Calculated properties

reaction Ru(Me-amd)2(CO)2* → Ru(CH3NC(CH3)NCH2)(Me-amd)(CO)2* + H* on Ru(10-15) precovered with 5.9 CO per nm², 1.69 nm² cell, Me-amd: N,N'-dimethylacetamidinate / harmonic transition-state theory on rev-vdW-DF2 (remark: this method missed its lab check on clean surfaces' barriers; may be too fast, as any rise to the separated fragments isn't counted) / log10 of the rate constant of the forward reaction in s⁻¹ at 200 °C 6.2 / log10 of the rate constant of the forward reaction in s⁻¹ at 300 °C 7.5 / log10 of the rate constant of the forward reaction in s⁻¹ at 400 °C 8.4
reaction RhCp(CO)2* + H* → Rh(CO)2* + CpH* on Rh(211) precovered with 11.2 H per nm², in-plane cell area 1.78 nm² / harmonic transition-state theory on RPBE//rev-vdW-DF2 (remark: an adsorbate's ring lies on the surface, and has nearly left its metal; the barrier may be too low, as DFT didn't follow the whole path; DFT didn't follow the whole path; may be too fast, as any rise to the separated fragments isn't counted) / common logarithm of the rate constant of the forward reaction in s⁻¹ per site, at 200 °C and unit coverages 5.2 / common logarithm of the rate constant of the forward reaction in s⁻¹ per site, at 300 °C and unit coverages 6.6 / common logarithm of the rate constant of the forward reaction in s⁻¹ per site, at 400 °C and unit coverages 7.6
CH$_3$CH$_2$OH* dissociation to CH$_3$CH$_2$O* + H* on Cl/Ir(111) with 7.8 Cl atoms/nm², in-plane cell area 1.03 nm² / harmonic transition-state theory on optB88-vdW//rev-vdW-DF2 (remark: the same calculation in rev-vdW-DF2 missed its lab check on clean surfaces' barriers; the layer rearranges into a higher form than its reference, and a lower one may exist; the search may have missed a lower arrangement of the layer) / log10 of the rate constant of the forward reaction in s⁻¹ at 200 °C -0.7 / log10 of the rate constant of the forward reaction in s⁻¹ at 300 °C 1.6 / log10 of the rate constant of the forward reaction in s⁻¹ at 400 °C 3.3 / log10 k$_b$ (s⁻¹ per site, unit coverages) at 300 °C 9.1 / log10 of the reactive sticking coefficient at 300 °C, neglecting site blocking by the layer -9.0
the reaction Ti(CH3CH(CH3)O)2* + H* → Ti(CH3CH(CH3)O)* + CH3CH(CH3)OH* on Si/Ti-terminated Ti5Si3(0001) / harmonic transition-state theory on r2SCAN+rVV10//rev-vdW-DF2 (remark: the same calculation in rev-vdW-DF2 missed its lab check on barriers; run without spin, with rev-vdW-DF2's change with spin added; the program warned about an electronic state) / common logarithm of the rate constant of the forward reaction in s⁻¹ per site, at 200 °C and unit coverages -21.6 / common logarithm of the rate constant of the forward reaction in s⁻¹ per site, at 300 °C and unit coverages -15.4 / common logarithm of the rate constant of the forward reaction in s⁻¹ per site, at 400 °C and unit coverages -11.0 / log10 k$_b$ (s⁻¹ per site, unit coverages) at 300 °C 7.4
the reaction cyclo[CH(SiCl3)CHCHCHCH]* → cyclo[CH(SiCl2)CHCHCHCH]* + Cl* on Si-terminated Mo5Si3(110) / harmonic transition-state theory on RPBE//rev-vdW-DF2 / log10 of the rate constant of the forward reaction in s⁻¹ at 200 °C -0.7 / log10 of the rate constant of the forward reaction in s⁻¹ at 300 °C 1.7 / log10 of the rate constant of the forward reaction in s⁻¹ at 400 °C 3.4 / log10 k$_b$ (s⁻¹ per site, unit coverages) at 300 °C -4.8 / log10 of the reactive sticking coefficient at 300 °C -15.7
loss of one H atom from adsorbed CH$_3$C(CH$_2$)CH$_3$ to the Ni(111) surface, leaving CH$_3$C(CH)CH$_3$* and H* / harmonic transition-state theory on r2SCAN+rVV10//rev-vdW-DF2 (remark: the same calculation in rev-vdW-DF2 missed its lab check on barriers) / log10 of the rate constant of the forward reaction in s⁻¹ at 200 °C 8.0 / log10 of the rate constant of the forward reaction in s⁻¹ at 300 °C 8.9 / log10 of the rate constant of the forward reaction in s⁻¹ at 400 °C 9.6 / log10 k$_b$ (s⁻¹ per site, unit coverages) at 300 °C 8.1 / log10 of the reactive sticking coefficient at 300 °C 0.0
loss of one H atom from adsorbed CH$_2$CHCH$_2$ to the Pt(111) surface, leaving CH$_2$CHCH* and H* / harmonic transition-state theory on r2SCAN+rVV10//rev-vdW-DF2 (remark: the same calculation in rev-vdW-DF2 missed its lab check on barriers) / log10 of the rate constant of the forward reaction in s⁻¹ at 200 °C 6.2 / log10 of the rate constant of the forward reaction in s⁻¹ at 300 °C 7.4 / log10 of the rate constant of the forward reaction in s⁻¹ at 400 °C 8.3 / log10 k$_b$ (s⁻¹ per site, unit coverages) at 300 °C 6.3
the reaction H2O* + O* → 2 OH* on Si/Ti-terminated C54-TiSi2(131) (axes a < b < c) / harmonic transition-state theory on r2SCAN+rVV10//rev-vdW-DF2 (remark: the same calculation in rev-vdW-DF2 missed its lab check on barriers) / common logarithm of the rate constant of the forward reaction in s⁻¹ per site, at 200 °C and unit coverages 8.1 / common logarithm of the rate constant of the forward reaction in s⁻¹ per site, at 300 °C and unit coverages 8.8 / common logarithm of the rate constant of the forward reaction in s⁻¹ per site, at 400 °C and unit coverages 9.3 / log10 k$_b$ (s⁻¹ per site, unit coverages) at 300 °C 8.0
ligand-release step Mo((CH$_3$)$_3$CN)2(N(CH$_3$)$_2$)2_ads → Mo((CH$_3$)$_3$CN)2(N(CH$_3$)$_2$)_ads + N(CH$_3$)$_2$_ads on Al-precovered Mo(321) (5.4 Al per nm²), in-plane cell area 1.67 nm² / harmonic transition-state theory on rev-vdW-DF2 (remark: this method missed its lab check on clean surfaces' barriers; may be too fast, as any rise to the separated fragments isn't counted) / log10 of the rate constant of the forward reaction in s⁻¹ at 200 °C 12.6 / log10 of the rate constant of the forward reaction in s⁻¹ at 300 °C 12.7 / log10 of the rate constant of the forward reaction in s⁻¹ at 400 °C 12.9 / log10 of the reactive sticking coefficient at 300 °C 0.0
the reaction SiH2Cl2* → SiH2Cl* + Cl* on Co/Si-terminated CoSi(100) precovered with 3.4 CH2CHCH2 per nm², 1.17 nm² cell / harmonic transition-state theory on r2SCAN+rVV10//rev-vdW-DF2 (remark: the same calculation in rev-vdW-DF2 missed its lab check on clean surfaces' barriers; the layer rearranges into a higher form than its reference, and a lower one may exist; an adsorbed state may be short-lived; it may split as it lands; the saddle has no imaginary mode on a rigid slab; the slab's lower magnetic state isn't used) / log10 of the rate constant of the forward reaction in s⁻¹ at 200 °C 7.2 / log10 of the rate constant of the forward reaction in s⁻¹ at 300 °C 8.2 / log10 of the rate constant of the forward reaction in s⁻¹ at 400 °C 8.8
surface reaction AlCl3* + NiCl2* ⟶ AlCl4* + NiCl* on the Al-terminated NiAl(100) slab / harmonic transition-state theory on r2SCAN+rVV10//rev-vdW-DF2 (remark: the same calculation in rev-vdW-DF2 missed its lab check on barriers; close to its periodic image, so may depend on the cell's size) / common logarithm of the rate constant of the forward reaction in s⁻¹ per site, at 200 °C and unit coverages 3.6 / common logarithm of the rate constant of the forward reaction in s⁻¹ per site, at 300 °C and unit coverages 5.2 / common logarithm of the rate constant of the forward reaction in s⁻¹ per site, at 400 °C and unit coverages 6.3 / log10 k$_b$ (s⁻¹ per site, unit coverages) at 300 °C 8.4
reaction TaCp(NH)(CO)2* → TaCp(CO)2* + NH* on N-terminated ε-TaN(10-11) / harmonic transition-state theory on rev-vdW-DF2 (remark: this method missed its lab check on barriers; the barrier may be far too high, as the path may not begin at the reactant's lowest pose; only an estimate, as no saddle converged) / log10 of the rate constant of the forward reaction in s⁻¹ at 200 °C 6.0 / log10 of the rate constant of the forward reaction in s⁻¹ at 300 °C 7.2 / log10 of the rate constant of the forward reaction in s⁻¹ at 400 °C 8.1